First-principles data

a parallel bilayer of WS2 in AbA AbA stacking (at -2% biaxial strain, sites lettered from the bottom, anions in capitals) was studied in LDA (remark: not checked against measurements), where its energy relative to AbA BcB stacking equals 58.48 meV per unit cell and its interlayer spacing between the facing atomic planes equals 3.675 Å.
Within LDA, a parallel bilayer of WSe2 midway between AbA BcB and AbA CaC stacking (at -1% biaxial strain, sites lettered from the bottom, anions in capitals) (remark: not checked against measurements) is found to have an energy relative to AbA BcB stacking of 17.64 meV per unit cell and an interlayer spacing between the facing atomic planes of 3.240 Å.
Within HSE06-D3(BJ) on r2SCAN+rVV10 geometries, an R-type MoS2 homobilayer with AbA AbA stacking (strain: +4% biaxial, stacking order: bottom → top, anions: uppercase) (remark: not checked against measurements; sensitive to the layer spacing, which this method didn't relax) is found to have an energy relative to AbA BcB stacking of 126.35 meV per unit cell.
a bilayer of WSSe (Se-W-S from the bottom) on MoSSe (S-Mo-Se from the bottom) midway between AbA BcB and AbA CaC stacking (registry given bottom first, anions in caps, strained to a shared lattice constant a) was studied in optB86b-vdW (remark: not checked against measurements; sensitive to the choice of valence shells), where its energy relative to AbA BcB stacking equals 13.85 meV per unit cell and its interlayer spacing between the facing atomic planes equals 3.347 Å.
Within r2SCAN+rVV10, a bilayer of H-WSTe (S-W-Te from the bottom) on MoSe2 with its upper layer shifted 5/12 of the cell's long diagonal from AbA AbA stacking (sites lettered from the bottom, anions in capitals, strained to a common lattice, AbA BcB is at 1/3) (remark: not checked against measurements) is found to have an energy relative to AbA BcB stacking of 10.22 meV per unit cell, an interlayer spacing between the facing atomic planes of 3.193 Å and an electrostatic potential step (vacuum above minus below) of 1392.2 mV.
a bilayer of WSSe (S-W-Se from the bottom) on WSe2 midway between AbA BcB and AbA CaC stacking (registry given bottom first, anions in caps, strained to a shared lattice constant a) was studied in rev-vdW-DF2 (remark: not checked against measurements; sensitive to the choice of valence shells), where its energy relative to AbA BcB stacking equals 20.43 meV per unit cell and its interlayer spacing between the facing atomic planes equals 3.210 Å.